formula  symmetry  system  theory  remark  result  experiment
homogeneous gas reaction in which Ir(CH$_2$CHCH$_2$)(CO)$_2$ oxidatively adds HCl to afford IrH(CH$_2$CHCH$_2$)Cl(CO)$_2$  -  -  PBE0-D3(BJ)//ωB97X-D3(BJ)  the same calculation in ωB97M-V missed its lab check on activation energies  activation enthalpy at 298 K (from separated reactants, singlet path) 28.3 kJ/mol  -
gas-phase dissociation GaCl2(dmp)⁺ → GaCl(dmp) + Cl⁺  -  dmp: 3-dimethylaminopropyl  ωB97M-V//ωB97X-D3(BJ)  not checked against measurements  dissociation energy at 0 K 9.14 eV  -
a shorted capacitor of polar (Pca21) Hf0.5Zr0.5O2 (001) between Ti-ended TiN(111) electrodes  -  8 cation planes thick, ordered alloy, rock-salt TiN strained to fit the film, abrupt single-domain model, polarization counted from cubic fluorite, with 1/2 F added for each outermost cation at its top interface, polarized toward the top interface  spin-polarized r2SCAN+rVV10 on geometries relaxed without spin  the same calculation in HSE06 missed its lab check; sensitive to spin  electron barrier (interface that the polarization points away from) 0.89 eV; electron barrier (interface that the polarization points toward) 0.75 eV; hole barrier (interface that the polarization points away from) 3.73 eV; hole barrier (interface that the polarization points toward) 3.87 eV  -
monoclinic ZrO2  P21/c  vacancy of O next to a vacancy of O, charge -1, spin 1/2, on the O site with 4 Zr at a mean 2.21 Å and the O site with 4 Zr at a mean 2.21 Å, about Ci symmetry, nucleus: Zr with 6 O at 2.05 to 2.26 Å, 3.46 Å from the atom with the most spin, mean of 2 alike  DD-PBE0 on HSE06 geometries  hardly checked against measurements for such a metal; much of the isotropic part may be the PAW potential's error; the isotropic part is numerically unsure by about 3 MHz; the orbital term is left out, and may be large; the isotropic part lacks core polarization  isotropic ⁹¹Zr hyperfine coupling a -1.05 MHz  -
MoSF$_2$ → MoSF + F (gas phase)  -  -  B2GP-PLYP-D3(BJ)//ωB97X-D3(BJ)  not checked against measurements; spin-contaminated  bond dissociation energy at 0 K 5.29 eV  -
a 5-atom Ru cluster on bare β-Si3N4(0001)  -  lowest heaped or upright form  r2SCAN+rVV10  the surface is metastable, as it has a lower form  shortest Ru-Ru distance within the cluster 2.30 Å; shortest distance to a surface N atom 1.94 Å; net Bader charge on the cluster 0.56 e; net Hirshfeld spin moment on the cluster 4.0 μB; adhesion energy against the free cluster frozen in this shape (positive if bound) 13.59 eV  -
zinc blende Al$_{0.75}$Sc$_{0.25}$N with O on 12.5% of the anion sites and compensating vacancies on 4.17% of the cation sites  -  relaxed lattice parameters and positions (zero stress), one Al$_{34}$Sc$_{12}$N$_{42}$O$_6$ SQS, no configurational averaging  r2SCAN+rVV10  -  effective coordination number of Al 4.0; mean bond length of Al 1.892 Å; effective coordination number of Sc 4.0; mean bond length of Sc 2.057 Å; effective coordination number of N 3.8; mean bond length of N 1.929 Å  -
the gas-phase dissociation SnMe3(NMe2)⁻ → SnMe3⁻ + NMe2  -  -  ωB97M-V//ωB97X-D3(BJ)  not checked against measurements; the ion is at best metastable  dissociation energy at 0 K 0.66 eV  -
amorphous In-Ga-Zn oxide (In:Ga:Zn = 4:1:1)  -  O atom (bonded to 3 In; 3.72 Å from the defect) at interstitial H (charge -1; as a hydroxyl; nearest metals Zn at 2.2 Å, In at 2.4 Å, In at 2.6 Å, Ga at 2.7 Å and Zn at 3.2 Å)  r2SCAN  not checked against measurements; a learned potential made the glass; the structure isn't a minimum in HSE06; metals trap two of the electrons, and in HSE06 such forms are almost never as stable as charge +1; includes a lasting rearrangement of the glass; without the cell's charged background, about 0.2 eV higher per unit of positive charge; with the core hole its sign may differ  initial-state O 1s binding-energy shift (relative to its element's mean in the defect-free film) -0.29 eV; initial-state O 1s binding-energy shift (relative to the same atom without the defect) 0.14 eV  -
cyclo[CH(SiCl)CHCHCHCH] adsorbed on Co/Si-terminated CoSi(100)  -  -  rev-vdW-DF2  -  net Bader charge on the adsorbate -0.11 e; work function change on adsorption (one adsorbate per 1.17 nm²) -0.35 eV; highest harmonic wavenumber of the adsorbate 3124 cm-1  -
ditantalum carbide (Ta$_2$C)  P$\bar{3}$m1  cobalt interstitial migration  RPBE on r2SCAN geometries  not checked against measurements  migration barrier (within the (001) plane) 2.43 eV; upper bound on the migration barrier (in all three dimensions) 3.51 eV; solution energy at the highest saddle (against bulk Co) 6.29 eV  -
amorphous In-Ga-Zn oxide (In:Ga:Zn = 2:1:1)  -  O atom (bonded to 3 In and 1 Zn at 2.01 to 2.21 Å), defect-free, quenched sample 7  r2SCAN  such values missed their lab check; a learned potential made the glass  quadrupole coupling C_Q of ¹⁷O -1.50 MHz; field-gradient asymmetry η 0.12  -
electron-impact ion-pair formation from gas-phase IrS$_2$ giving IrS⁺ and S⁻  -  -  B2GP-PLYP-D3(BJ)//ωB97X-D3(BJ)  not checked against measurements  thermochemical threshold energy at 0 K 11.05 eV  -
a-InGaZnO$_4$ (cooling rate 3 K/ps)  -  O atom (neighbours Zn at 2.04 Å (which has 4 O), Zn at 2.07 Å (5 O), In at 2.13 Å (5 O), In at 2.13 Å (6 O); 2.55 Å from the defect) at interstitial H (charge 0; as H on metal; nearest metals Zn at 1.7 Å, In at 2.4 Å, Ga at 2.5 Å, Ga at 2.6 Å and In at 3.0 Å)  r2SCAN  a learned potential made the glass; this form is never the stable one in HSE06  isotropic ¹⁷O hyperfine coupling -16.6 MHz; principal ¹⁷O hyperfine value (smallest in size) -7.3 MHz; principal ¹⁷O hyperfine value (middle in size) -7.4 MHz; principal ¹⁷O hyperfine value (largest in size) -35.0 MHz  -
Pd3Pb  Pm-3m  -  r2SCAN  -  lattice constant a 4.072 Å  a = 4.01 Å (L1_2 (AuCu3 type))
sublimation Ga2(C8H15N2)2(Et)4(s) → Ga2(C8H15N2)2(Et)4(g) (C8H15N2 has SMILES CCC(C)N=C1CCC[N-]1)  -  hypothetical molecular crystal isostructural with its aluminum counterpart, space group P21/c, 2 formula units per primitive cell  r2SCAN+rVV10//rev-vdW-DF2  the same calculation in rev-vdW-DF2 missed its lab check on differences between like compounds  static sublimation energy (no vibrations) 167.2 kJ/mol; sublimation enthalpy at 298 K 164.4 kJ/mol  -
niobium metal (Nb)  Im$\bar{3}$m  (110)-oriented surface, without surface reconstruction  PBEsol  not checked against measurements  surface energy 2.3 J/m2  Nb (Im-3m): mean surface energy 2.1 J/m² (high temperature, near melting point)
O interstitial in amorphous In-Ga-O (In:Ga = 2:1)  -  at a site where it rests at charge 0 as a peroxide ion, with O bonded to Ga at 1.98 Å, In at 2.30 Å, In at 2.32 Å, and O bonded to Ga at 2.13 Å, In at 2.13 Å  r2SCAN  a learned potential made the glass; not checked against measurements, and a related check on crystals missed; a single hole may be bound too weakly; one site in one model  effective correlation energy U -0.57 eV  -
amorphous In-Ga-Zn oxide (In:Ga:Zn = 1:3:2)  -  In atom (neighbours O at 2.04, 2.07, 2.11, 2.15 and 2.34 Å; nearest metal Ga at 3.25 Å; 5.06 Å from the defect) at an O vacancy (charge +1; the missing O was bonded to 1 In and 2 Zn; nearest metals In at 2.0 Å, Zn at 2.0 Å, Zn at 2.5 Å, In at 3.4 Å and In at 3.4 Å)  HSE06 on r2SCAN geometries  a learned potential made the glass; this form is never the stable one in HSE06  net s spin on the atom (in its PAW sphere) 0.001 electrons; net p spin on the atom (in its PAW sphere) 0.000 electrons; net d spin on the atom (in its PAW sphere) 0.000 electrons  -
bare TiN(100)  -  ordered monolayer of the phosphonic acid C12H27O3P (R-PO(OH)2 → RPO3H* + ½ H2, R = dodecyl), 3.2 molecules per nm², 2 per cell  rev-vdW-DF2  not checked against measurements  reaction energy per molecule (from the uncoated surface and the gas, negative if favourable) -3.91 eV; reaction energy per area (from the uncoated surface and the gas, negative if favourable) -12.5 eV/nm²; work function of the uncoated surface 3.18 eV  -
transition state of the gas-phase reaction Ru(cyclo[CHCHCHCHN])(EtCp) + Si(NH2)4 → Ru(EtCp)(NH2) + Si(NH2)3(cyclo[NCHCHCHCH])  -  singlet path, step 1 of 2; second reactant: a molecular model of an amino group; surface modeled: silicon nitride  ωB97X-D3(BJ)  -  Si-N distance (bond that the reaction forms) 3.48 Å; Si-N Mayer bond order (bond that the reaction forms) 0.00  -
bare Rh(111) surface  -  Cl atom (in AlCl2; bonded to Al) of the adsorbed product of the step AlCl3 → AlCl2* + Cl*, areal coverage of 1.01 per square nanometer  r2SCAN on r2SCAN+rVV10 geometries  the product may have lower forms  Bader charge of Cl (ground state) -0.80 e; Bader charge of Cl (with the core hole, counting its charge) -0.04 e; adsorbate's gain of Bader electrons with the core hole (which overstates the charge transfer) 0.60  -
diamond-cubic Ge  Fd-3m  Se on Ge's site, with the pure elements as reservoirs  HSE06  an unsure finite-size correction; not checked against measurements  formation energy with Fermi level in mid gap 1.46 eV; most stable charge with Fermi level in mid gap 1 e; formation energy with Fermi level at valence band top (charge +2) 0.80 eV; formation energy with Fermi level at valence band top (charge +1) 1.08 eV; formation energy with Fermi level at valence band top (charge 0) 1.67 eV  -
monolayer SnS in the SnS-type structure  -  subjected to -4% biaxial strain, after structural optimization of a polar input geometry  LDA  not checked against measurements; it has no polar well  lattice constant along the armchair axis 3.867 Å; lattice constant along the zigzag axis 3.841 Å; thickness between its outer atomic planes 3.19 Å; polar displacement of the metals along the armchair axis -0.001 Å; 2D stress along the armchair axis (positive if tensile) -1.53 N/m; 2D stress along the zigzag axis (positive if tensile) -1.73 N/m  -